First-principles data

[LAK on r2SCAN geometries] amorphous InGaZnO4 of low density (5.53 g/cm³), 24 Zn atoms, defect-free, quenched sample 2 (remark: such values missed their lab check; a learned potential made the glass): mean absolute C_Q(⁶⁷Zn) (all sites) = 25.4 MHz, ⟨abs(C_Q)⟩ of ⁶⁷Zn over the 15 sites with 4 Zn–O bonds each = 23.7 MHz, ⟨abs(C_Q)⟩ of ⁶⁷Zn over the 7 sites with 5 Zn–O bonds each = 22.5 MHz
[r²SCAN] amorphous In-Zn oxide (In:Zn = 1:3), defect-free (remark: such values missed their lab check; a learned potential made the glass): mean size of the quadrupole coupling C_Q of ⁶⁷Zn (highest of 4 quenched samples) = 21.1 MHz, scatter (1σ) of the mean size of the quadrupole coupling C_Q of ⁶⁷Zn (over 4 quenched samples) = 0.6 MHz
[r2SCAN with semicore states] non-crystalline In–Ga–Zn oxide with [In]:[Ga]:[Zn] = 5:1:6, 36 Zn atoms, defect-free, quenched sample 1 (remark: such values missed their lab check; a learned potential made the glass): mean absolute C_Q(⁶⁷Zn) (all sites) = 21.3 MHz, ⟨abs(C_Q)⟩ of ⁶⁷Zn over the 23 sites with 4 Zn–O bonds each = 19.9 MHz, ⟨abs(C_Q)⟩ of ⁶⁷Zn over the 11 sites with 5 Zn–O bonds each = 18.4 MHz
[r2SCAN with semicore states] non-crystalline In–Ga–Zn oxide with [In]:[Ga]:[Zn] = 2:3:1, 12 Zn atoms, defect-free, quenched sample 2 (remark: such values missed their lab check; a learned potential made the glass): mean absolute C_Q(⁶⁷Zn) (all sites) = 22.4 MHz, ⟨abs(C_Q)⟩ of ⁶⁷Zn over the 9 sites with 4 Zn–O bonds each = 21.0 MHz, ⟨abs(C_Q)⟩ of ⁶⁷Zn over the 3 sites with 5 Zn–O bonds each = 26.5 MHz
[r2SCAN with semicore states] a-InZnO (In:Zn = 1:5), 60 Zn atoms, defect-free, quenched sample 1 (remark: such values missed their lab check; a learned potential made the glass): mean absolute C_Q(⁶⁷Zn) (all sites) = 20.9 MHz, ⟨abs(C_Q)⟩ of ⁶⁷Zn over the 53 sites with 4 Zn–O bonds each = 21.3 MHz, ⟨abs(C_Q)⟩ of ⁶⁷Zn over the 7 sites with 5 Zn–O bonds each = 17.9 MHz
[HSE06 on r2SCAN geometries] non-crystalline In–Ga–Zn oxide with [In]:[Ga]:[Zn] = 5:1:3, 24 Zn atoms, defect-free, quenched sample 4 (remark: such values missed their lab check; a learned potential made the glass): mean absolute C_Q(⁶⁷Zn) (all sites) = 22.5 MHz, ⟨abs(C_Q)⟩ of ⁶⁷Zn over the 21 sites with 4 Zn–O bonds each = 22.3 MHz, ⟨abs(C_Q)⟩ of ⁶⁷Zn over the 3 sites with 5 Zn–O bonds each = 23.4 MHz
[r²SCAN] non-crystalline In–Ga–Zn oxide with [In]:[Ga]:[Zn] = 4:1:1, 12 Zn atoms, defect-free, quenched sample 3 (remark: such values missed their lab check; a learned potential made the glass): mean absolute C_Q(⁶⁷Zn) (all sites) = 21.7 MHz, ⟨abs(C_Q)⟩ of ⁶⁷Zn over the 9 sites with 4 Zn–O bonds each = 20.7 MHz, ⟨abs(C_Q)⟩ of ⁶⁷Zn over the 3 sites with 5 Zn–O bonds each = 24.8 MHz
[r²SCAN] non-crystalline In–Ga–Zn oxide with [In]:[Ga]:[Zn] = 1:1:4, 48 Zn atoms, defect-free, quenched sample 1 (remark: such values missed their lab check; a learned potential made the glass): mean absolute C_Q(⁶⁷Zn) (all sites) = 18.9 MHz, ⟨abs(C_Q)⟩ of ⁶⁷Zn over the 38 sites with 4 Zn–O bonds each = 18.8 MHz, ⟨abs(C_Q)⟩ of ⁶⁷Zn over the 9 sites with 5 Zn–O bonds each = 16.3 MHz
[HSE06 on r2SCAN geometries] amorphous In-Ga-Zn oxide (In:Ga:Zn = 3:2:1), 12 Zn atoms, defect-free, quenched sample 1 (remark: such values missed their lab check; a learned potential made the glass): mean absolute C_Q(⁶⁷Zn) (all sites) = 21.8 MHz, ⟨abs(C_Q)⟩ of ⁶⁷Zn over the 8 sites with 4 Zn–O bonds each = 23.5 MHz, ⟨abs(C_Q)⟩ of ⁶⁷Zn over the 4 sites with 5 Zn–O bonds each = 18.3 MHz
[r²SCAN] a-InZnO (In:Zn = 2:1), 24 Zn atoms, defect-free, quenched sample 2 (remark: such values missed their lab check; a learned potential made the glass): mean absolute C_Q(⁶⁷Zn) (all sites) = 19.6 MHz, ⟨abs(C_Q)⟩ of ⁶⁷Zn over the 21 sites with 4 Zn–O bonds each = 21.0 MHz, ⟨abs(C_Q)⟩ of ⁶⁷Zn over the 3 sites with 5 Zn–O bonds each = 10.1 MHz
[LAK on r2SCAN geometries] amorphous Ga-Zn oxide (Ga:Zn = 1:1), 36 Zn atoms, defect-free, quenched sample 1 (remark: such values missed their lab check; a learned potential made the glass): mean absolute C_Q(⁶⁷Zn) (all sites) = 20.3 MHz, ⟨abs(C_Q)⟩ of ⁶⁷Zn over the 29 sites with 4 Zn–O bonds each = 21.5 MHz, ⟨abs(C_Q)⟩ of ⁶⁷Zn over the 7 sites with 5 Zn–O bonds each = 15.5 MHz
[HSE06 on r2SCAN geometries] non-crystalline In–Ga–Zn oxide with [In]:[Ga]:[Zn] = 1:3:2, 24 Zn atoms, defect-free, quenched sample 2 (remark: such values missed their lab check; a learned potential made the glass): mean absolute C_Q(⁶⁷Zn) (all sites) = 22.8 MHz, ⟨abs(C_Q)⟩ of ⁶⁷Zn over the 19 sites with 4 Zn–O bonds each = 23.2 MHz, ⟨abs(C_Q)⟩ of ⁶⁷Zn over the 4 sites with 5 Zn–O bonds each = 23.5 MHz